First-principles data

| Crystal | Space group | System | Method | Remark | Work function [eV] |
|---|---|---|---|---|---|
| orthorhombic La$_4$SbSe$_2$S(110) surface | Imma | slab thickness = 15.2 Å | HSE06 hybrid DFT | - | 2.64 |
| Mg2La3In | P4/mmm | (110) surface, 13.8 Å film | HSE06 hybrid DFT | - | 3.27 |
| Mo$_3$Ta$_2$S$_{10}$ | - | free-standing 2D crystal | DFT (PBEsol) | doubtful: it relaxed to a cell whose proportions differ from the given one's by over 8% | 5.88 |
| orthorhombic Al$_6$Co$_5$Fe(010) surface | Cmmm | slab thickness = 6.0 Å | DFT-LDA | - | 5.06 |